clean Ir(111) single-crystal surface, ordered monolayer of the phosphonic acid C10H6F17O3P (R-PO(OH)2 → RPO3H* + ½ H2, R = 1H,1H,2H,2H-perfluorodecyl), 1-molecule cell, 2.24 molecules/nm² by optB88-vdW on rev-vdW-DF2 geometries (remark: not checked against measurements; a thicker slab probably binds a little more strongly) → reaction energy per molecule (from the uncoated surface and the gas, negative if favourable) -2.07 eV
clean Ta(110) single-crystal surface, ordered monolayer of the carboxylic acid C13H10O2 (R-COOH → RCOO* + ½ H2, R = biphenyl-4-yl), 2-molecule cell, 4.35 molecules/nm² by r2SCAN+rVV10 on rev-vdW-DF2 geometries (remark: not checked against measurements; a carboxylate has bent over, and binds through its carbon too) → reaction energy per molecule (from the uncoated surface and the gas, negative if favourable) -4.36 eV
clean Rh(111) single-crystal surface, ordered monolayer of the phosphonic acid C10H6F17O3P (R-PO(OH)2 → RPO3* + H2, R = 1H,1H,2H,2H-perfluorodecyl), 1-molecule cell, 2.68 molecules/nm² by r2SCAN+rVV10 on rev-vdW-DF2 geometries (remark: not checked against measurements) → reaction energy per molecule (from the uncoated surface and the gas, negative if favourable) -1.83 eV, work function of the uncoated surface 5.24 eV
bare Ni(111), ordered monolayer of the phosphonic acid C12H27O3P (R-PO(OH)2 → RPO3* + H2, R = dodecyl), 4.81 molecules per nm², 1 per cell by r2SCAN+rVV10 on rev-vdW-DF2 geometries (remark: not checked against measurements) → reaction energy per molecule (from the uncoated surface and the gas, negative if favourable) -2.28 eV, work function of the uncoated surface 5.00 eV
bare Pt(111), ordered monolayer of the phosphonic acid C4H11O3P (R-PO(OH)2 → RPO3* + H2, R = butyl), 5 molecules per nm², 1 per cell by rev-vdW-DF2 (remark: not checked against measurements) → reaction energy per molecule (from the uncoated surface and the gas, negative if favourable) -0.07 eV, reaction energy per area (from the uncoated surface and the gas, negative if favourable) -0.4 eV/nm², work function of the uncoated surface 5.99 eV
pristine (10-10) face of GaN, ordered monolayer of the phosphonic acid C12H24F3O3P (R-PO(OH)2 → RPO3H* + H*, R = 12,12,12-trifluorododecyl, H* on a surface anion), 2-molecule cell, 2.43 molecules/nm² by r2SCAN+rVV10 on rev-vdW-DF2 geometries (remark: not checked against measurements; protons moved, so the layer isn't quite the equation's product) → reaction energy per molecule (from the uncoated surface and the gas, negative if favourable) -6.40 eV
pristine (110) surface of rutile SnO2, ordered monolayer of the thiol C11H25NS (R-SH → RS* + H*, R = 11-aminoundecyl, H* on a surface anion), 2-molecule cell, 3.11 molecules/nm² by rev-vdW-DF2 (remark: not checked against measurements; sensitive to the slab's thickness) → reaction energy per molecule (from the uncoated surface and the gas, negative if favourable) -2.73 eV, reaction energy per area (from the uncoated surface and the gas, negative if favourable) -8.5 eV/nm²